DFT results

According to BLYP, monoclinic Ti₂GeNiSi₂ (C2) (remark: doubtful: it includes the strain energy of another functional's geometry) has a mixing enthalpy with respect to C2 Ti₂GeSi₃ and C2 Ti₂GeNi₃ of 110.2 meV atom⁻¹.